| crystal | case | theory | remark | energy change on ligand uptake [eV] |
|---|---|---|---|---|
| fluorinated (-111) facet of m-HfO2 carrying 18.3 F per square nanometre | reaction Hf* + en(g) → Hf(en)* (en = ethylenediamine) at a top Hf atom (originally bonded to 6 F; already out on the surface, 6.3 Å from its lattice site), reconstructed surface, 1.31 nm² cell | RPBE//r²SCAN+rVV10 | not checked against measurements; includes a rearrangement of the surface; the surface has many rebuilt forms, and lower ones may exist; the surface is metastable, as it has a lower form | -1.13 |